{"formula": "ordered PbS0.5Se0.5", "case": "2D slab, -1.6% biaxial strain in its plane", "xc": "r²SCAN", "remark": "doubtful", "valence band maximum below the vacuum level [eV]": 4.30}
{"formula": "cadmium(II) bromide", "case": "2D slab, -1% uniaxial strain in its plane, at right angles to a shortest lattice vector", "xc": "HSE06", "valence band maximum below the vacuum level [eV]": 7.96}
{"formula": "ordered ZrS1.5Se0.5", "case": "2D slab", "xc": "PBEsol", "valence band maximum below the vacuum level [eV]": 6.01}
{"formula": "AgF", "case": "sheet", "xc": "r²SCAN", "valence band maximum below the vacuum level [eV]": 5.73}
{"formula": "ZrS2", "case": "sheet", "xc": "PBEsol", "valence band maximum below the vacuum level [eV]": 6.37}
{"formula": "potassium monoxide", "case": "2D slab", "xc": "HSE06", "valence band maximum below the vacuum level [eV]": 2.39}
{"formula": "GST-124", "case": "2D slab, +2% uniaxial strain along a shortest lattice vector, other dimensions held", "xc": "r²SCAN", "remark": "doubtful", "valence band maximum below the vacuum level [eV]": 5.23}
{"formula": "In3GaTe4", "case": "sheet, -0.75% uniaxial strain along a shortest lattice vector", "xc": "rSCAN", "remark": "doubtful", "valence band maximum below the vacuum level [eV]": 5.70}
{"formula": "tin(II) selenide", "case": "2D slab, +6% biaxial strain in its plane", "xc": "r²SCAN", "remark": "doubtful: it relaxed to a cell whose proportions differ from the given one's by over 8%", "valence band maximum below the vacuum level [eV]": 5.20}
{"formula": "InSiTe3", "case": "sheet, -1.5% biaxial strain in its plane", "xc": "LDA", "valence band maximum below the vacuum level [eV]": 5.21}
{"formula": "NbSe2Cl2", "case": "2D slab", "xc": "HLE17", "valence band maximum below the vacuum level [eV]": 6.87}
{"formula": "ordered W0.5Mo0.5O3", "case": "2D slab, +2% biaxial strain in its plane", "xc": "SCAN", "remark": "doubtful", "valence band maximum below the vacuum level [eV]": 9.24}
{"formula": "aluminium monoselenide", "case": "2D slab, +2% biaxial strain in its plane", "xc": "HSE06@PBE", "valence band maximum below the vacuum level [eV]": 6.15}
{"formula": "GeBiSbTe4", "case": "2D slab, +3.6% biaxial strain in its plane", "xc": "HLE17", "remark": "doubtful", "valence band maximum below the vacuum level [eV]": 6.65}
{"formula": "antimony(III) sulfide", "case": "2D slab, on the lattice of Sb2Se3", "xc": "PBEsol", "remark": "doubtful: it relaxed to a cell whose proportions differ from the given one's by over 8%", "valence band maximum below the vacuum level [eV]": 5.47}
{"formula": "ordered Hf0.75Ti0.25S2", "case": "2D slab, +1.5% biaxial strain in its plane", "xc": "HSE06", "valence band maximum below the vacuum level [eV]": 7.00}
{"formula": "antimony tritelluride", "case": "2D slab", "xc": "PBEsol+D3", "valence band maximum below the vacuum level [eV]": 4.90}
{"formula": "HfSSe", "case": "2D slab", "xc": "PBEsol", "remark": "doubtful", "valence band maximum below the vacuum level [eV]": 6.47}
{"formula": "BiSb3SeTe5", "case": "2D slab, +1% uniaxial strain in its plane, at right angles to a shortest lattice vector", "xc": "LDA", "remark": "doubtful", "valence band maximum below the vacuum level [eV]": 5.33}
{"formula": "HfZrTi2Se8", "case": "sheet", "xc": "HSE06", "valence band maximum below the vacuum level [eV]": 5.79}
{"formula": "ScGeBiTe4", "case": "2D slab, +0.5% biaxial strain in its plane", "xc": "PBEsol", "remark": "doubtful", "valence band maximum below the vacuum level [eV]": 5.72}
{"formula": "In3Ga3Se4Te2", "case": "sheet", "xc": "PBE0@PBE", "remark": "doubtful", "valence band maximum below the vacuum level [eV]": 6.28}
{"formula": "titanium(III) chloride", "case": "2D slab, +1% uniaxial strain along a shortest lattice vector", "xc": "PBEsol", "remark": "doubtful", "valence band maximum below the vacuum level [eV]": 5.11}
{"formula": "SnZnSe2 (tin zinc selenide)", "case": "2D slab", "xc": "HSE06@PBE", "remark": "doubtful", "valence band maximum below the vacuum level [eV]": 5.87}
{"formula": "ScSb3Se4Te2", "case": "2D slab, +1% uniaxial strain in its plane, at right angles to a shortest lattice vector", "xc": "r²SCAN", "remark": "doubtful", "valence band maximum below the vacuum level [eV]": 5.86}
{"formula": "SnInSbTe4", "case": "2D slab", "xc": "HSE06", "remark": "doubtful", "valence band maximum below the vacuum level [eV]": 5.41}
{"formula": "Ga4TeSeS2", "case": "2D slab, +0.75% uniaxial strain along a shortest lattice vector", "xc": "HSE06+D3(BJ)", "remark": "doubtful", "valence band maximum below the vacuum level [eV]": 6.11}
{"formula": "Bi2Sb2STe5", "case": "2D slab", "xc": "r²SCAN", "valence band maximum below the vacuum level [eV]": 5.16}
{"formula": "Tl3Ga3Se4Te2", "case": "sheet", "xc": "LDA", "remark": "doubtful", "valence band maximum below the vacuum level [eV]": 5.32}
{"formula": "Ge3TeSeS4", "case": "2D slab, on the lattice of Sn3TeSeS4", "xc": "LDA", "remark": "doubtful", "valence band maximum below the vacuum level [eV]": 6.30}
{"formula": "Ge2Bi2Se5", "case": "sheet, +0.5% biaxial strain in its plane", "xc": "LDA", "valence band maximum below the vacuum level [eV]": 5.64}
{"formula": "indium(II) selenide", "case": "2D slab", "xc": "r²SCAN", "valence band maximum below the vacuum level [eV]": 6.22}